Simulation summary

We ran HSE06 with spin-orbit coupling where it matters, over all directions on Nb2Se9 (space group P-1) and found that its average electron effective mass is 1.26 m₀.
When the (100) SnONH surface (space group C2/m) is calculated with r2SCAN+rVV10, the surface energy per unit area is 0.29 J/m2.
When Nb2CH (space group R-3m) is calculated with DFT (r2SCAN), the cell volume per atom is 10.8 A^3/atom.
When BaSrMn2O6 (space group Fm-3m) is calculated with r2SCAN+U, the lowest optical phonon frequency ω_opt(Γ) is -77 1/cm.
We ran DFT (r2SCAN) on Cd7Ga3Sb3S7 (space group Pmm2) and found that its density ρ is 4.99 g/cm3, its decomposition energy (negative if stable) is 18 meV/atom and its E_coh is 2.84 eV atom⁻¹.
When InGa6N7 (space group R3m) (temperature: 300) is calculated with Boltzmann equation in PET-MAD, on a structure that the potential relaxed and DFT didn't, the fractional contribution of the wave-like channel to κ_ph at T = 300 K from the BTE using a machine-learning potential (MLP) is 0.15 %, the 4-phonon scattering normalised by total scattering for heat-transporting modes at 300 K (phonon Boltzmann equation, MLFF) is 5.3 %, the MLIP-BTE mean free path Λ_50 at 50% thermal conductivity accumulation at 300 K is 168.2 nm, the κ_lat (a axis, 300 K, MLIP-BTE) is 105.25 W/(m·K), the b-axis lattice thermal conductivity at 300 K (machine-learned interatomic potential, phonon BTE) is 105.25 W/(m·K) and the MLIP-based BTE lattice thermal conductivity along c at 300 K is 53.70 W/(m·K).
We ran hybrid DFT (HSE06) on CsAl2TaO6 (space group I41/a) (remark: without LO-TO splitting) and found that its highest Γ-point phonon frequency is 1018 1/cm.
When Ba2SiSb4 (space group P-1) is calculated with DFT (r2SCAN), the modulus of rigidity is 18 GPa and the tensile modulus is 45 GPa.
When BiTeSe3 (space group P21/m) is calculated with r2SCAN+rVV10, the cell volume per atom is 31.1 A^3/atom.
When CuTiF6 (space group P2/c) is calculated with r2SCAN+U+rVV10, the largest atom-resolved magnetic moment is 0.81 Bohr magnetons, the saturation magnetisation μ_0M_s is 0.00 T and the magnetic energy difference ΔE = E_other − E_FM (lowest-energy other order) is -21 meV per magnetic atom.
We ran DFT-PBEsol on NaZn4AuSc2O8 (space group R-3m) and found that its bulk modulus is 132 GPa.
We ran DFT (r2SCAN) on the (110) surface of LiNi2Sn (space group Fm-3m) (no spin) and found that its surface energy per unit area is 1.11 J/m2.
We ran hybrid DFT (HSE06) on BeI2 (space group Pna21) (temperature: 300) and found that its lattice thermal conductivity along the c axis at 300 K (BTE, HSE06) is 1.32 W/(m·K).
We ran DFT (r2SCAN) on LaRuOsB2 (space group F222) and found that its modulus of rigidity is 63 GPa and its tensile modulus is 170 GPa.
We ran DFT (r2SCAN) on the (010) AuSi2As2P surface (space group Cmc21) and found that its surface energy per unit area is 0.47 J/m2.
When Re6RuOs (space group P-6m2) is calculated with time-dependent r2SCAN, the TDDFT principal electron energy-loss peak position is 29.0 eV.
We ran r2SCAN+rVV10 on ZnCN2 (space group P42/mmc) and found that its theoretical E_g^dir is 3.10 eV.
When Na2Hg7 (space group R-3m) is calculated with DFT (r2SCAN), the density ρ is 10.76 g/cm3, the decomposition energy (negative if stable) is 15 meV/atom, the E_coh is 0.78 eV atom⁻¹ and the total DOS at the Fermi energy is 0.36 per eV per atom.
When Ba7Cd2Zn4Hf4O21 (space group C2/m) is calculated with DFT (r2SCAN), the electronic contribution to the dielectric constant from r2SCAN is 4.38.
We ran DFT-PBEsol on Nb2Zn3Al3 (space group Pmmm) and found that its formation energy from the elements is -0.30 eV atom⁻¹.
We ran Boltzmann equation in r2SCAN+D4, with Pt's mass set to 60 on PtSiS (space group R3m) (temperature: 300, mass of: Pt, mass: 60.0) and found that its Tr(κ_ph)/3 at T = 300 K from the phonon Boltzmann equation at the r2SCAN level, with one atomic species assigned a different mass is 60.84 W/(m·K), its phonon thermal conductivity κ_ph in the highest-κ direction at 300 K, from the Boltzmann equation with r2SCAN and a modified mass for one element is 67.31 W/(m·K), its smallest principal component of the lattice thermal conductivity tensor at 300 K from the Boltzmann transport equation with r²SCAN and a modified mass for one element is 47.91 W/(m·K), its ratio of κ_ph along the most conductive direction to that along the least conductive at 300 K with one element assigned a different mass (Boltzmann transport, r²SCAN meta-GGA) is 1.40, its mean phonon thermal conductivity of the isotopically pure crystal at 300 K from the Boltzmann transport equation in r2SCAN, with the mass of one element altered is 61.93 W/(m·K) and its r²SCAN BTE mode-averaged phonon linewidth normalized by frequency at 300 K with mass substitution on one element is 0.31 %.
We ran DFT (r2SCAN) on the (12-30) MgBe25Te26 surface (space group P3) and found that its surface energy per unit area is 0.39 J/m2.
We ran DFT (r2SCAN) on LiSiBS4 (space group I-4) and found that its net magnetization is 0.00 μB per atom.
When the (211) surface of cubic perovskite CsCdBr3 (space group Pm-3m) is calculated with r2SCAN+rVV10, the surface energy per unit area is 0.28 J/m2.